Calculated properties

[LDA] ordered Ga0.5Al0.5As0.75P0.25 in Cmm2, orthorhombic: calculated smallest direct gap = 1.229 eV
[GGA-PBEsol] CsBaBr3 in R-3c, rhombohedral: mean electron mass = 0.40 m_e
[LDA] CaGa3 in Pm-3m, cubic: volume = 18.5 Å³/atom
[GGA-PBEsol] MgRuCuSi in F-43m, cubic: bulk modulus = 163 GPa
[HSE] MgZr2Al in P4/mmm, tetragonal: volume = 20.4 Å³/atom
[r²SCAN] Cu3TaS2Te2 in Cmm2, orthorhombic: density = 6.091 g/cm³, mean distance to the nearest neighbour = 2.396 Å, lattice constant a = 7.976 Å, lattice constant b = 8.299 Å, lattice constant c = 5.691 Å, mean distance from the Ta site to its 2 nearest neighbours = 2.305 Å
[LDA] CaSc2Te3 in P-3m1, on the lattice of CaY2Te3: calculated band gap = 0.00 eV
[r²SCAN] Pb3HgS3Te in Pmm2, orthorhombic (remark: without LO-TO splitting): top optical phonon = 206 cm-1
[PET-OMat-S (machine-learned potential)] Cd5Sn3Se8 in R-3m, rhombohedral, biaxially strained by -3% in the (0001) plane: lowest optical phonon at the zone centre (negative if imaginary) = 16.41 cm⁻¹
[r²SCAN] SrPt2SiAl in I-4m2: resistivity from phonons at 300 K (in the basal plane) = 13.73 μΩ cm, resistivity from phonons at 300 K (along c) = 54.10 μΩ cm, electron-phonon coupling constant λ = 0.514, electrons' mean free path at 300 K = 6.893 nm
[Stillinger-Weber (force field)] ordered Cd0.25Hg0.25Zn0.5Se in P3m1, trigonal, shear strain of +2.25% between the [11-20] and [1-100] directions: energy relative to the unstrained cell = 1.215 meV/atom, shear stress = 0.684 GPa
[HSE] Cu3NiAl8 in Pm-3m: volume = 15.7 Å³/atom